Q: What does PET-MAD-S 1.6 (machine-learned potential) give for KTlLi4Nb2S8 (Pm) (remark: without LO-TO splitting)?
A: The highest phonon wavenumber at q = 0 (without LO–TO splitting) is 488 cm-1.

Task: estimate the r2SCAN meta-GGA result for Sc3Ni2Zn (P4/mmm) (+1.2% biaxial strain in the (100) plane).
Answer: volume per atom 17 Å³ per atom

Q: What does DFT (PBEsol) give for AlB4N5 (Imm2)?
A: The transverse wave speed cT in a polycrystalline solid is 8.753 km s⁻¹ and the Debye temperature derived from elastic moduli is 1524 K.

Q: What does HSE06 hybrid DFT give for Al3B2P3As2 (R3m) (+0.75% biaxial strain in the (0001) plane)?
A: The cell parameter a is 3.686 angstrom, the cell length c is 45.69 angstrom, the mass density is 3.200 g/cc, the average nearest-neighbour interatomic distance is 2.185 angstrom, the min. As–1NN distance is 2.075 angstrom and the maximum distance from As to its first-shell neighbors is 2.467 angstrom.

Q: What does r2SCAN meta-GGA give for YGa4AlAs6 (P3m1)?
A: The electron band mass is 0.11 m_e.

Task: estimate the PET-OMat-S (machine-learned potential) result for PtCuIn4 (I422).
Answer: volume per atom 21 Å³ per atom

Task: estimate the DFT (PBEsol) result for ordered Mg0.5Cd0.25Hg0.25S0.5Se0.5 (Pmm2).
Answer: volume per atom 25 Å³ per atom

Task: estimate the r2SCAN+rVV10 result for NiAl2 (P-3m1).
Answer: volume per atom 13 Å³ per atom

Q: What does r2SCAN meta-GGA give for LiSr2CuO4 (P4/mmm) (remark: doubtful)?
A: The static dielectric constant κ is 14.

Q: What does DFT-LDA give for Ta2CrFe (Fm-3m)?
A: The volume per atom is 14 Å³ per atom.

Task: estimate the r2SCAN meta-GGA result for antiperovskite La3InO (Pm-3m) (+2.25% uniaxial strain along [110]).
Answer: volume per atom 27 Å³ per atom

Task: estimate the PET-OMAD-S (machine-learned potential) result for CsBiTe2 (R-3m).
Answer: bulk modulus B0 23 GPa